Simulation summary

Within r2SCAN, InPt9Sc2 (P4/mmm) is found to have a real part of the dielectric constant at a wavelength of 633 nm of 16 and an imaginary dielectric function ε_2(633 nm) of 34.
Within r2SCAN, Ba5Pt2Zn5 (C2/m) is found to have a real part of the dielectric constant at a wavelength of 633 nm of -6.8 and an imaginary dielectric function ε_2(633 nm) of 11.
Within r2SCAN, Au3Ta (Pmmn) is found to have a real part of the dielectric constant at a wavelength of 633 nm of 2.8 and an imaginary dielectric function ε_2(633 nm) of 21.
GaHf2N (R-3m) was studied in r2SCAN, where its real part of the dielectric constant at a wavelength of 633 nm equals -0.38 and its imaginary dielectric function ε_2(633 nm) equals 24.